compound; space group; method; formation energy per atom [eV/atom]
CsAu2As; Cmcm; PET-MAD-S 1.6+D3(BJ) (machine-learned potential); -0.41
RbScHf2O6; P4/mmm; r²SCAN; -3.32